| compound | space group | system | theory | remark | result |
|---|---|---|---|---|---|
| Si(111), with one F on each top Si atom | - | etch step (*Si)2SiF2 + HF(g) → (*Si)SiF3 + *SiH (HF breaking the Si-Si back bond; once the site has reacted with 1 F2), 1.15 nm² cell | HSE06-D3(BJ)//r2SCAN+rVV10 with a CCSD(T) cluster correction | r2SCAN+rVV10 missed its lab check on barriers; an adsorbed atom starts beneath the surface | energy barrier from the adsorbed state 1.57 eV; transition state energy with respect to the separated reactants 1.43 eV; overall barrier (largest rise from any state to a later one) 1.57 eV |
| Al(N(CH3)2)2Cl adsorbed on Al-terminated Al3Ta(110) | - | - | RPBE//rev-vdW-DF2 | the same calculation in rev-vdW-DF2 missed its lab check on binding energies | harmonic Gibbs free energy of adsorption at 10 Pa and 200 °C 0.03 eV; harmonic Gibbs free energy of adsorption at 10 Pa and 300 °C 0.36 eV; harmonic Gibbs free energy of adsorption at 10 Pa and 400 °C 0.67 eV |
| β-Si<sub>3</sub>N<sub>4</sub> | P6<sub>3</sub>/m, No. 176 | C-O pair (C<sub>N</sub>–O<sub>i</sub>), charge -1, on the N site with 3 Si at 1.73 to 1.74 Å | DFT (r2SCAN) | such values missed their lab check | initial-state N 1s core-level shift (CLS) in binding energy vs. pristine bulk, mean over 2 atoms 2.5 Å from the defect centre -1.07 eV; initial-state N 1s core-level shift (CLS) in binding energy vs. pristine bulk, mean over 2 atoms 2.8 Å from the defect centre -0.52 eV; initial-state N 1s core-level binding-energy shift relative to the perfect crystal (single atom 3.2 Å from the defect center, lower value of the 2 inequivalent sites at that distance) -0.77 eV; nitrogen 1s initial-state chemical shift in binding energy, referenced to the perfect lattice and averaged over the 2 atoms in the higher-valued of 2 distinct sets lying 3.2 Å from the centre of the defect -0.47 eV; initial-state N 1s core-level shift (CLS) in binding energy vs. pristine bulk, mean over 2 atoms 3.5 Å from the defect centre -0.46 eV; initial-state chemical shift of the nitrogen 1s binding energy for one atom 3.6 Å from the centre of the defect, referenced to the perfect lattice -0.26 eV |
| a-InGaZnO (In:Ga:Zn = 3:2:1) with one O atom replaced by N | - | at an O site originally bonded to Ga at 1.97 Å, In at 2.12 Å, In at 2.19 Å, In at 2.22 Å | DFT (r2SCAN) | a learned potential made the glass; not checked against measurements, and a related check on crystals missed; one site in one model | trap level E<sub>t</sub> − E<sub>v</sub> (−1/+1) 0.66 eV |
| gas-phase dissociative ionization e⁻ + BMe(NMe2) → BMe⁺ + NMe2 + 2 e⁻ | - | - | B2GP-PLYP-D3(BJ)//ωB97X-D3(BJ) | not checked against measurements | thermodynamic threshold energy at 0 K 12.83 eV |
| Al3 N4 Y1 | Cm, No. 8 | F interstitial, an ordered alloy | hybrid DFT (HSE06) | a lower state may be missing; a further charge may be stable; this method missed its lab check | lower limit of the stable charge states -1 e |
| the gas-phase dissociative ionization e⁻ + WHCl2 → WHCl + Cl⁺ + 2 e⁻ | - | - | PBE0-D3(BJ)//ωB97X-D3(BJ) | not checked against measurements | thermodynamic threshold energy at 0 K 17.46 eV |
| the 180° domain wall on (10-10) in wurtzite Al0.417In0.583N | - | the zigzag inversion boundary IDB*, one random arrangement of 216 sites | PBEsol on r2SCAN+rVV10 geometries | not checked against measurements | σ<sub>DW</sub> 240 mJ/m² |
| the reaction NH3* → NH2* + H* on Mo(110) precovered with 4.5 N(CH3)2 per nm² | - | 1.12 nm² cell | rev-vdW-DF2 | this method missed its lab check on clean surfaces' barriers; the barrier may be too high, as the path starts above the reactants' lowest state; the layer rearranges into a higher form than its reference, and a lower one may exist; any barrier to entering the layer is left out | TS energy vs. gas-phase reactant 0.19 eV |
| the gas-phase reaction SiI3OC(CH3)(CHC(CH3)(O)) → SiIOC(CH3)(CHC(CH3)(O)) + I2 | - | - | CCSD(T)//PBE0-D3(BJ) | not checked against measurements | reaction enthalpy at 298 K 189.7 kJ/mol |
| gas-phase silylation ScCp3 + SiH4 → Sc(SiH3)Cp2 + CpH | - | - | ωB97M-V//ωB97X-D3(BJ) | not checked against measurements | ΔH‡(298 K) relative to separated reactants on the singlet surface 113.8 kJ/mol |
| gaseous HfCp2(OMe) | - | name: bis(cyclopentadienyl)(methoxo)hafnium | ωB97X-D3(BJ) | - | zero-point energy correction 5.746 eV |
| amorphous In-Ga-Zn-O (In:Ga:Zn = 2:1:1) | - | O atom (bonded to 4 In; 2.78 Å from the defect) at an O vacancy (charge 0; the missing O was bonded to 4 In; nearest metals In at 1.9 Å, In at 2.2 Å, In at 2.6 Å, In at 2.7 Å and Zn at 3.2 Å) | HSE06 on r2SCAN geometries | such values missed their lab check; a learned potential made the glass | ¹⁷O quadrupolar coupling constant C_Q -2.02 MHz |
| Si-doped monoclinic Hf<sub>0.5</sub>Zr<sub>0.5</sub>O<sub>2</sub> (P21/c) with 6.25% of cation sites substituted | - | clamped to the polar phase's (111) plane at -2% biaxial strain, in its own lowest orientation, one quasi-random Hf15Zr15Si2O64 cell | DFT (r2SCAN) | not checked against measurements; the monoclinic phase is strongly distorted | pseudocubic short-axis length 5.028 Å; intermediate pseudocubic lattice parameter 5.159 Å; pseudocubic long-axis length 5.380 Å |
| Lu adatom on Al-terminated L12 Al3Lu(110) | - | ideal cut, lowest-energy termination | DFT (r2SCAN) | not checked against measurements; its lowest form is Lu on Al's site plus Al adatom; uses lower magnetic states in which it wasn't relaxed; this ideal face wouldn't be stable in equilibrium | Vineyard hopping prefactor ν across [001] 8.3 THz; magnitude of the imaginary frequency at the saddle point, across [001] 1.2 THz |
| 3C-SiC | - | Ru incorporated on the C sublattice, neutral | HSE06 (partly with r2SCAN force constants) + T-matrix and Boltzmann transport | the same calculation in r2SCAN missed its lab check; may not be converged in the phonon mesh; from a small supercell, whose images affect the defect strongly | lattice contribution to the thermal conductivity at room temperature with 1 × 10¹⁷ defects per cm³ 538 W m⁻¹ K⁻¹; k<sub>L</sub> (300 K, defect conc. 1e18 cm⁻³) 520 W m⁻¹ K⁻¹; lattice heat conductivity for 1 × 10¹⁹ defects per cubic centimeter at room temperature 426 W m⁻¹ K⁻¹; lattice contribution to the thermal conductivity at room temperature with 1 × 10²⁰ defects per cm³ 202 W m⁻¹ K⁻¹ |
| amorphous In2O3 | - | In atom (bonded to 4 O and 2 H; to 6 O without the defect; 1.84 Å from the defect) at an O vacancy holding two H (charge 0; as two H on metals; the missing O was bonded to 4 In; nearest metals In at 1.8 Å, In at 2.4 Å, In at 2.5 Å, In at 3.1 Å and In at 3.7 Å) | DFT (r2SCAN) | not checked against measurements; a learned potential made the glass; with the core hole its sign may differ | initial-state In 1s core-level binding energy shift relative to the In average in the defect-free film 0.54 eV; In 1s binding energy shift in the initial-state approximation, relative to the same atom without the defect 0.22 eV |
| [Ga(C<sub>5</sub>H<sub>7</sub>O<sub>2</sub>)(OH)(H<sub>2</sub>O)<sub>3</sub>]+ in aqueous media | - | octahedral, singlet, ligand bound by 2 carbonyl O; ligand, in any protonation state: acetylacetonate | B3LYP-D4/C-PCM with 12 explicit outer waters | - | mean bond length from Ga to the ligand's carbonyl O 1.976 Å; mean Ga–OH bond distance 1.901 Å; average Ga–O<sub>w</sub> bond distance 2.056 Å; n<sub>HB</sub> donated to outer-shell waters 7; hydrogen-bond number N<sub>HB</sub> (donor: outer waters, acceptor: solute) 4 |
| pristine (0001) facet of α-phase Al<sub>2</sub>O<sub>3</sub> | - | surface Al atom (bonded to 3 O, and to C of the adsorbate; 0.3 Å above the adsorbate-free surface's top heavy atom) beside reacted AlMe2(OiPr) (split into C4H10AlO (on Al and O) and CH3 (on Al)), coverage 0.73 per nm² | r2SCAN ΔSCF on r2SCAN+rVV10 geometries | its lab check passed, but had no case like this; its calibration, in a metal, may not carry over; other products may be lower | binding energy E<sub>b</sub> of the aluminum 2p3/2 level with respect to the vacuum level of the surface without adsorbates (calibrated to one measured line) 79.28 eV |
| gas-phase reaction AlCl2(Me-amd) → AlCl2 + Me-amd | - | Me-amd: N,N'-dimethylacetamidinato | a collision-limit estimate on CCSD(T)//PBE0-D3(BJ) | not checked against measurements; the program warned about an electronic state | log10 of an upper bound on the high-pressure rate constant in s⁻¹ at 200 °C -39.4; log10 of an upper bound on the high-pressure rate constant in s⁻¹ at 300 °C -29.1; log10 of an upper bound on the high-pressure rate constant in s⁻¹ at 400 °C -21.8 |
| Hf(CH<sub>3</sub>O)<sub>3</sub>(CH<sub>3</sub>)···Al(CH<sub>3</sub>O)(CH<sub>3</sub>)<sub>2</sub> product complex formed by gas-phase ligand exchange between Hf(CH<sub>3</sub>O)<sub>4</sub> and Al(CH<sub>3</sub>)<sub>3</sub> | - | singlet | ωB97X-D3(BJ) | - | molar entropy at 298 K and 1 bar referenced to the isolated reactants -184.0 J/(mol K); length of the additional O-Al bond between the two reactants 1.83 Å; Mayer bond index of the additional O–Al bond joining the two reactants 0.61; Hirshfeld charge of the first reactant fragment 0.15 e |
| interstitial N<sub>2</sub> molecule in a-InGaO with In:Ga = 2:1 | - | at a site beside a void where it rests at charge 0 as an N2 molecule, with N bonded to no metal, and N bonded to no metal, Fermi level at the conduction band minimum, against N2 gas | HISS | a learned potential made the glass; not checked against measurements; without dispersion; one site in one model | ΔE<sub>f</sub> (charge 0) 1.29 eV |
| amorphous ternary oxide containing indium and zinc in a mole ratio of 1 to 3 | - | O atom (bonded to 1 In and 4 Zn; 3.90 Å from the defect) at interstitial H (charge +1; as a hydroxyl; nearest metals Zn at 2.3 Å, Zn at 2.4 Å, Zn at 2.4 Å, Zn at 2.6 Å and Zn at 2.6 Å) | DFT (r2SCAN) | not checked against measurements; a learned potential made the glass; without the cell's charged background, about 0.2 eV higher per unit of positive charge; with the core hole its sign may differ | initial-state O 1s core-level binding energy shift relative to the O average in the defect-free film 0.22 eV; O 1s binding energy shift in the initial-state approximation, relative to the same atom without the defect 0.10 eV |
| amorphous SiO<sub>2</sub> with one added Mo atom | - | charge +1, Fermi level at mid-gap, mean over cells' lowest sites | DD-PBE0 on r2SCAN geometries | not checked against measurements; a learned potential made the glass; this method may prefer other sites | formation energy with μ_Mo set to the energy of an isolated Mo atom -1.65 eV |